Computed values

1. Ba2La2Mn4O11 [Cmmm]: r2SCAN+U electron density of states mass 1.4 m_e, effective density of conduction states at 300 K 4.1e+19 per cm³, distance to the next conduction band of its spin 0.23 eV, hole mass 0.78 m_e, hole density of states mass 5.0 m_e, effective density of valence states at 300 K 2.8e+20 per cm³
2. rhombohedral TlAc(PO₄)₂ [R3̄, no. 148]: r2SCAN meta-GGA electron density of states mass 0.79 m_e, effective density of conduction states at 300 K 1.8e+19 per cm³, distance to the next conduction band 4.46 eV, hole mass 3.5 m_e, hole density of states mass 12 m_e, effective density of valence states at 300 K 1e+21 per cm³
3. monoclinic C₆H₈O₄Zn [P2/c, no. 13]: r2SCAN+rVV10 electron density of states mass 3.8 m_e, effective density of conduction states at 300 K 1.9e+20 per cm³, distance to the next conduction band 0.00 eV, hole mass 5.9 m_e, hole density of states mass 4.7 m_e, effective density of valence states at 300 K 2.6e+20 per cm³
4. Rb3Pr2SmO6 [C2/m]: r2SCAN meta-GGA electron density of states mass 1.3 m_e, effective density of conduction states at 300 K 3.8e+19 per cm³, distance to the next conduction band 0.72 eV, hole mass 3.5 m_e, hole density of states mass 12 m_e, effective density of valence states at 300 K 9.8e+20 per cm³
5. half-Heusler ZrPdPb [F-43m]: r2SCAN meta-GGA electron density of states mass 1.5 m_e, effective density of conduction states at 300 K 4.8e+19 per cm³, distance to the next conduction band 0.98 eV, hole mass 0.69 m_e, hole density of states mass 2.1 m_e, effective density of valence states at 300 K 7.6e+19 per cm³
6. cubic Cs₂LiTbCl₆ [Fm3̄m, no. 225]: r2SCAN+rVV10 electron density of states mass 3.3 m_e, effective density of conduction states at 300 K 1.5e+20 per cm³, distance to the next conduction band 0.00 eV, hole mass 2.1 m_e, hole density of states mass 8.2 m_e, effective density of valence states at 300 K 5.8e+20 per cm³
7. orthorhombic Ca₂ZnBi₂ [Cmc2₁, no. 36]: r2SCAN+rVV10 electron density of states mass 0.45 m_e, effective density of conduction states at 300 K 7.5e+18 per cm³, distance to the next conduction band 0.43 eV, hole mass 0.23 m_e, hole density of states mass 0.42 m_e, effective density of valence states at 300 K 6.9e+18 per cm³
8. C10H9CuN2O8 [P-1]: r2SCAN+rVV10 electron density of states mass 12 m_e, effective density of conduction states at 300 K 1e+21 per cm³, distance to the next conduction band 0.08 eV, hole density of states mass 23 m_e, effective density of valence states at 300 K 2.8e+21 per cm³, distance to the next valence band 0.63 eV
9. monoclinic PdPO₄·H₂O [C2/c, no. 15]: r2SCAN meta-GGA electron density of states mass 7.1 m_e, effective density of conduction states at 300 K 4.7e+20 per cm³, distance to the next conduction band of its spin 0.00 eV, hole mass 4.2 m_e, hole density of states mass 6.5 m_e, effective density of valence states at 300 K 4.2e+20 per cm³
10. monoclinic RbSc₂Br₆ [C2/m, no. 12]: r2SCAN+rVV10 electron density of states mass 5.8 m_e, effective density of conduction states at 300 K 3.5e+20 per cm³, distance to the next conduction band of its spin 0.04 eV, hole mass 11 m_e, hole density of states mass 9.9 m_e, effective density of valence states at 300 K 7.8e+20 per cm³
11. orthorhombic Y₂CuInS₄ [Cmcm, no. 63]: r2SCAN meta-GGA electron density of states mass 0.91 m_e, effective density of conduction states at 300 K 2.2e+19 per cm³, distance to the next conduction band 0.00 eV, hole mass 0.69 m_e, hole density of states mass 0.73 m_e, effective density of valence states at 300 K 1.6e+19 per cm³
12. monoclinic K₂SrNpSe₄ [P2/m, no. 10]: r2SCAN+rVV10 electron density of states mass 11 m_e, effective density of conduction states at 300 K 9.3e+20 per cm³, distance to the next conduction band of its spin 0.00 eV, hole mass 2.3 m_e, hole density of states mass 2.8 m_e, effective density of valence states at 300 K 1.2e+20 per cm³